First-principles data

1. InGaZnO4 in the amorphous phase, O atom (bonded to 1 In, 1 Ga and 2 Zn; 3.08 Å from the defect) at interstitial H (charge +1; as a hydroxyl; nearest metals Zn at 2.3 Å, Ga at 2.5 Å, Zn at 2.6 Å, Ga at 2.7 Å and Zn at 3.4 Å): r2SCAN (remark: not checked against measurements; a learned potential made the glass; without the cell's charged background, about 0.2 eV higher per unit of positive charge; with the core hole its sign may differ) initial-state ΔBE(O 1s) vs. the O mean in the defect-free film 0.14 eV, ΔEB(O 1s, initial state) with respect to the same site in the defect-free cell 0.13 eV